compound; space group; case; method; remark; result; measured
Cd₇Hg₈O₁₆Ti; C2/m; (010) surface plane; r2SCAN; -; surface energy 0.61 J/m^2; -
tetragonal BaTiO3; P4mm; -; r2SCAN for the defects, against the other code's G0W0 band edges; -; "p-type pinning energy E_pin(p) − E_VBM(G₀W₀) 0.91 eV; n-type pinning energy below the G0W0 conduction band minimum -0.77 eV"; -
Ni₇Ta₂; C2/m; (011) surface plane, no spin; r2SCAN; -; WF 4.40 eV; -
Ga3AlN4; Pm; -; G0W0 from r2SCAN; -; bandgap calculated with G0W0 4.12 eV; Al0.25Ga0.75N (alloy, amorphous): optical gap = 4.1 eV (film, from transmission cutoff near 300 nm, UV-visible transmission)
O₆Se₂Th; P2₁/c; -; HSE06; -; calculated direct band gap 5.67 eV; -
HfTaSi; Fmmm; (131) surface; r2SCAN; -; surface energy 2.41 J/m^2; -
Al₂Ba₆O₁₀; I4/m; -; HSE06; -; calculated bandgap 3.82 eV; -
O₆PdV₂; C2/c; -; r2SCAN; -; cell volume per atom 13.9 Å^3/atom; -
GaMn₆Rh₅; Cmmm; -; r2SCAN; -; ΔHf -0.49 eV/atom; -
CdMg₂Te₃; Cc; -; r2SCANh; -; "calculated direct band gap 2.89 eV; calculated band gap with SOC 2.62 eV; calculated density 4.41 g/cm3; energy above the convex hull of competing phases 3 meV atom⁻¹"; -
Ba₄S₅Sn; I4/m; -; r2SCAN+rVV10; -; calculated direct band gap 1.98 eV; -
AuGeLi₂; F4̄3m; -; RPA on RPBE's orbitals, for r2SCAN+rVV10's lowest face; -; surface energy γ (RPA) 0.72 J/m^2; -
TiVSiC; P-6m2; -; r2SCAN; -; "calculated density 4.81 g/cm3; energy above the convex hull of competing phases 76 meV atom⁻¹; cohesive energy of the solid 6.11 eV/atom; density of states at the Fermi level 0.48 per eV per atom"; -
C₁₆Ta₈TiTm₇; P1̄; -; r2SCAN; 4f levels left out; calculated bandgap 0.00 eV; -
CuPd₂Pt; Cmmm; (021) surface plane; r2SCAN; -; surface energy 1.64 J/m^2; -
BaO₃Sr₂; P3̄m1; gap: HSE06, wavelength: 589, thickness: 500; r2SCAN with independent particles and HSE06's gap, where absorption reaches 1 per μm; -; optical absorption edge taken at α = 1 μm⁻¹ 4.16 eV; -